DFT results

According to PET-OMAD, anharmonic (SCPH), on a structure that the potential relaxed and DFT didn't, Cu48AlSn15 (Fmm2) (temperature: 300) has a MLIP-based SCPH lowest static phonon frequency of the superlattice at 300 K of 31 cm-1, a lowest cell-doubling ω_static (SCPH, 300 K, MLIP) of 31 cm-1, an anharmonicity measure σ including zero-point motion at 300 K from SCPH with a machine-learned potential of 0.34, a vibrational free energy at 300 K from SCPH with a machine-learned potential of -35.8 meV atom⁻¹ and an anharmonicity measure σ^A at 300 K without zero-point motion (SCPH, machine-learned potential) of 0.34.
At the PET-MAD, anharmonic (SCPH), on a structure that the potential relaxed and DFT didn't level, Ba6Al2O8(O2) (I4/m) (temperature: 300) shows a MLIP-based SCPH lowest static phonon frequency of the superlattice at 300 K of 27 cm-1, a lowest cell-doubling ω_static (SCPH, 300 K, MLIP) of 34 cm-1, an anharmonicity measure σ including zero-point motion at 300 K from SCPH with a machine-learned potential of 0.24, a vibrational free energy at 300 K from SCPH with a machine-learned potential of 11.4 meV atom⁻¹, a dynamical stabilization temperature (SCPH, machine-learned potential) of 0.0 K and an anharmonicity measure σ^A at 300 K without zero-point motion (SCPH, machine-learned potential) of 0.23.
According to PET-OMAD, anharmonic (SCPH), on a structure that the potential relaxed and DFT didn't, Zn2SiO4 (R-3) (temperature: 300) has a MLIP-based SCPH lowest static phonon frequency of the superlattice at 300 K of 61 cm-1, a lowest cell-doubling ω_static (SCPH, 300 K, MLIP) of 72 cm-1, an anharmonicity measure σ including zero-point motion at 300 K from SCPH with a machine-learned potential of 0.22, a vibrational free energy at 300 K from SCPH with a machine-learned potential of 48.6 meV atom⁻¹ and an anharmonicity measure σ^A at 300 K without zero-point motion (SCPH, machine-learned potential) of 0.20.
At the PET-MAD, anharmonic (SCPH), on a structure that the potential relaxed and DFT didn't level, CdSe (Fm-3m) (temperature: 300) shows a MLIP-based SCPH lowest static phonon frequency of the superlattice at 300 K of 31 cm-1, a lowest cell-doubling ω_static (SCPH, 300 K, MLIP) of 31 cm-1, an anharmonicity measure σ including zero-point motion at 300 K from SCPH with a machine-learned potential of 0.42, a vibrational free energy at 300 K from SCPH with a machine-learned potential of -63.1 meV atom⁻¹, a dynamical stabilization temperature (SCPH, machine-learned potential) of 0.0 K and an anharmonicity measure σ^A at 300 K without zero-point motion (SCPH, machine-learned potential) of 0.42.